Computed values

## 1T-TiS2 (P-3m1), arsenic incorporated on the titanium sublattice (AsTi), substituted fraction x = 1/9
r2SCAN-L results
remark: doubtful: it includes the strain energy of another functional's geometry
energy of substitution: 4.8 eV

## cubic PdSe2, calcium incorporated on the palladium sublattice (CaPd), substituted fraction x = 1/16
vdW-DF3-opt2 results
energy of substitution: -2.3 eV

## AuPdRhZr (Pmmm), cobalt incorporated on the palladium sublattice (CoPd), substituted fraction x = 1/8
hybrid DFT (HSE06) results
remark: doubtful: it includes the strain energy of another functional's geometry
energy of substitution: 1.6 eV

## ordered WS1.5Se0.5 (P1), phosphorus incorporated on the sulfur sublattice (PS) (site 2 of 3), substituted fraction x = 1/18
DFT-LDA results
remark: doubtful: it includes the strain energy of another functional's geometry
energy of substitution: 2.0 eV

## Au6Pd5 (C2/m), copper incorporated on the palladium sublattice (CuPd) (next to 6 Au and 6 Pd), substituted fraction x = 1/15
DFT (r2SCAN) results
energy of substitution: -0.1 eV

## RhNb (Pmma), copper incorporated on the rhodium sublattice (CuRh) (site 1 of 2), substituted fraction x = 1/12
DFT-LDA results
remark: doubtful: it includes the strain energy of another functional's geometry
energy of substitution: 1.1 eV

## Sn2Ba3O7 (I4/mmm), chromium incorporated on the tin sublattice (CrSn), substituted fraction x = 1/4
r2SCAN+rVV10 results
remark: doubtful: it includes the strain energy of another functional's geometry
energy of substitution: -0.4 eV

## NiAgTe2 (R-3m), magnesium incorporated on the silver sublattice (MgAg), substituted fraction x = 1/7
r2SCAN+rVV10 results
energy of substitution: -1.0 eV

## Cu4TeSe5 (Pmmn), Sb substituting for Se (next to 4 Cu), 1 in 20
r2SCAN+rVV10 results
energy of substitution: 1.0 eV

## AlTaTiC (P-6m2), manganese incorporated on the titanium sublattice (MnTi), substituted fraction x = 1/8
DFT (PBEsol) results
energy of substitution: 1.8 eV

## SnGa3Zn4La2 (C222), strontium incorporated on the lanthanum sublattice (SrLa), substituted fraction x = 1/6
DFT (r2SCAN) results
energy of substitution: 0.8 eV

## HfZr2C3 (I4/mmm), P substituting for C (next to 4 Hf and 2 Zr), 1 in 15
DFT (PBEsol) results
energy of substitution: 0.0 eV